First-principles data

- MnPbAl2 (I4/mmm), on the lattice of MnGaAl2: PBEsol (remark: without LO-TO splitting) top optical phonon 396 cm⁻¹
- Y2NO (R-3m): PBEsol (remark: without LO-TO splitting) top optical phonon 464 cm⁻¹
- Mo2SSe3 (P-3m1), on the lattice of Ti2SSe3: r2SCAN+rVV10 (remark: without LO-TO splitting) top optical phonon 336 cm⁻¹
- TlInS (Cmcm), on the lattice of KInS: r2SCAN (remark: without LO-TO splitting) top optical phonon 229 cm⁻¹
- MgOBr (C2/m): LDA (remark: without LO-TO splitting) top optical phonon 926 cm⁻¹
- Hf2ZrSeTe5 (P3m1): rVV10 (remark: without LO-TO splitting) top optical phonon 211 cm⁻¹
- ordered In0.25Ga0.75N (Pmm2): r2SCAN (remark: without LO-TO splitting) top optical phonon 685 cm⁻¹
- Ru4PtAl5 (P4/mmm): MACE-MPA-0 (machine-learned potential) (remark: without LO-TO splitting) top optical phonon 351 cm⁻¹